Simulation summary

* ZrWS2Se2 (#156), biaxially strained by +0.8% in the (0001) plane: r2SCAN+rVV10 strain normal to the (0001) plane -0.318 %